When a threefold-coordinated Si atom with one dangling bond and three Si neighbours, near the interface between SiO2 and Si(001) (model no. 3) (0.8 Å into the Si from interface 2, total charge +1, reaction: Si-H + H on an anion → bare Si + H2) is calculated with HSE06 (remark: one path at one site in one model; the H2 is bound to the site; this method missed its lab check), the reverse reaction barrier is 0.25 eV.

When an O vacancy near the interface of amorphous SiO2 on amorphous InGaZnO4 (6.4 Å into the amorphous InGaZnO4 from interface 1, total charge 0, reaction: the O vacancy + H2 → 2 H on its cations) is calculated with HSE06 (remark: one path at one site in one model; not checked against measurements), the reverse reaction barrier is 1.32 eV.

We ran r2SCAN+rVV10 on the etch step (*Si)3Si(CH3) + H2O(g) + H2O(g) → (*Si)2Si(CH3)(OH) + *SiH + H2O(g) (H2O breaking the Si-Si back bond, with a second H2O as the proton's relay) on CH3-passivated Si(111) with one CH3 per outermost Si atom (cell area 1.15 nm²) (remark: this method missed its lab check on barriers; a higher saddle may lie on the way; the saddle covers only a later part of the step; the saddle covers only part of the step) and found that its backward barrier from the surface-bound products is 2.56 eV.

We ran r2SCAN+rVV10 on the reaction N-H* + SiMe3(NEt2) → N-SiMe3* + HNEt2 (first ligand exchange) on β-Si3N4(0001) with 6.0 NH2 and 6.0 NH per nm² (1.50 nm² cell) (remark: this method missed its lab check on barriers; a higher saddle may lie on the way; the by-product is still bonded) and found that its backward barrier from the adsorbed products is 0.14 eV.

We ran r2SCAN+rVV10 on the reaction O-Ta(NMe2)4* + H → O-Ta(NMe2)3* + HNMe2 (ligand's removal by a hydrogen atom; following O-H* + Ta(NMe2)5 → O-Ta(NMe2)4* + HNMe2; the grafted Ta is bonded to one O of the surface) on α-cristobalite SiO2(101) with single silanols (one OH per surface Si) at 4.9 per nm² (1.63 nm² supercell) (remark: not checked against measurements; other bonds change too) and found that its backward barrier from the adsorbed products is 1.29 eV and its Ea,overall incl. desorption (largest energy increase from any state to a later one) is 0.87 eV.

We ran HSE06-D3(BJ)//r2SCAN+rVV10 on the reaction Ge2H6(g) → GeH3* + GeH3* (dissociative adsorption; GeH3 goes to the Ge atom and GeH3 to the Si atom) at the two atoms of one dimer (bare Ge and bare Si) on otherwise hydrogen-terminated Ge(001) 2x1 surface (2.56 nm² supercell) (remark: r2SCAN+rVV10 missed its lab check on barriers; other bonds change too; the product isn't quite the equation's) and found that its activation energy of the reverse reaction is 1.27 eV.

We ran r2SCAN on V_O near the interfaces of a HfO2/SiO2 bilayer on Si(001) (1.1 Å into the amorphous HfO2 from interface 2, the first interface of SiO2 with HfO2, total charge 0, reaction: the O vacancy + H2 → 2 H on its cations) (remark: one path at one site in one model; the H2 is bound to the site; a doubtful saddle; no saddle lies above both ends; not checked against measurements) and found that its reverse reaction barrier is 2.48 eV.

We ran r2SCAN on a C dangling bond back-bonded to three Si atoms near the interface of SiO2 on the polar (0001) and (000-1) faces of 4H-SiC (0.8 Å into the 4H-SiC from interface 2, the C face, (000-1), of 4H-SiC against SiO2, total charge +1, reaction: among the atoms of C-H + H in a bond of the channel, a step that breaks C-H and Si-H and forms C-H and C-Si) (remark: one path at one site in one model; a more direct path may be much lower; the products have a lower arrangement; the same calculation in HSE06 missed its lab check) and found that its reverse reaction barrier is 0.85 eV.

When an O vacancy near the interface of amorphous HfO2 on amorphous InGa3Zn2O8 (5.5 Å into the amorphous HfO2 from interface 2, total charge 0, reaction: the O vacancy + H2 → 2 H on its cations) is calculated with r2SCAN (remark: one path at one site in one model; the H2 is bound to the site; may include a change elsewhere in the stack; more than one step, with one saddle converged; a lower spin state wasn't relaxed; not checked against measurements), the reverse reaction barrier is 2.35 eV.

When oxygen atom at a regular site near the amorphous Al2O3/amorphous InGa3Zn2O8 interface (0.7 Å into the amorphous Al2O3 from interface 1, total charge +1, reaction: O-H → H on another O, sought towards the channel's middle) is calculated with HISS (remark: one path at one site in one model; not checked against measurements), the reverse reaction barrier is 1.72 eV.

We ran r2SCAN+rVV10 on a gallium dangling bond back-bonded to three nitrogen atoms near the interface of Si3N4 on polar GaN faces (0.6 Å into the GaN from interface 1, the Ga face, (0001), of GaN against Si3N4, total charge 0, reaction: Ga• + H2 → Ga-H + H) (remark: one path at one site in one model; a route with other bond changes is lower; the released atom ends up bonded, not free; an end point may not be fully relaxed; not checked against measurements) and found that its reverse reaction barrier is 0.30 eV.